Computed values

Calculations on the (10-10) surface of TiRhGe [P63/mmc] (11.2 Å film) with r2SCAN yield a mean distance to the closest neighbouring atom of 2.525 angstrom, a separation of the film's two opposite outermost atomic planes of 10.03 angstrom and a shortest interatomic contact of 2.384 angstrom.
With HISS, we obtain for 9M-BaIrO3 a largest atomic spin magnetic moment of 0.709 Bohr magnetons.
Calculations on GaB3N4 [P-43m] with LMBJ yield a calculated electronic band gap of 4.97 eV.
Calculations on a (110) surface slab of K1 Na2 Sb1 (approximately 8 Å thick, with Li on the outermost Na sites) with HSE06 yield a conduction band minimum below the vacuum level of 2.78 eV.
Calculations on Ir substituting for Ta in M-type GdTaO4 [C2/c] (1 in 4) with r2SCAN yield a substitution energy of 9.55 eV.
With PET-MAD-S 1.6 (machine-learned potential), we obtain for B2 Ga1 N3 [Amm2, no. 38] (remark: doubtful: it includes the strain energy of another functional's geometry) a formation enthalpy of -0.95 eV atom⁻¹.
With PBEsol, we obtain for Al8 In1 (001) [I4/mmm, no. 139] (thickness t = 8.0 Å) a γ_surf of 0.96 J/m².
Calculations on a neutral missing Sn atom (VSn) (site 1 of 2) in Cs3 Hg2 Rb1 Sn2 [Pm, no. 6] (supercell size: 32 atoms) with CAM-B3LYP yield a largest atomic spin magnetic moment of 0.141 Bohr magnetons.
With revTPSS, we obtain for Al1 B4 Mg1 [P6/mmm, no. 191] a N(E) within ~0.4 eV of EF of 0.120 states/eV per atom.
With r2SCAN, we obtain for La1 Sc1 Se2 (11-20) [R-3m, no. 166] (thickness t = 4.0 Å) a γ_surf of 0.84 J/m².
With PBEsol, we obtain for a neutral Ag self-interstitial (Ag(i)) in Ag1 Au8 In2 [Immm, no. 71] (supercell size: 33 atoms) a N(E) within ~0.4 eV of EF of 0.311 states/eV per atom.
With HSE03, we obtain for the (11-20) surface of Hf2CSe [R3m] (5.1 Å film) a conduction band minimum below the vacuum level of 3.58 eV.
With HISS, we obtain for Pb1 S1 Sn1 Te1 (010) [Cm, no. 8] (thickness t = 8.6 Å) a conduction band minimum below the vacuum level of 3.56 eV.
Calculations on Al2 As3 In3 Sb2 [Imm2, no. 44] with PBEsol (remark: without LO-TO splitting) yield a highest Γ-point phonon frequency of 332 cm^-1.
Calculations on Fe1 Ga5 Ru4 (101) [P4/mmm, no. 123] (thickness t = 11.7 Å) with N12 yield a net spin moment of 0.13 μ_B/atom.
Calculations on Nb5SiAs2 [I4/mcm] with r2SCAN+SOC yield a calculated electronic band gap of 0.00 eV.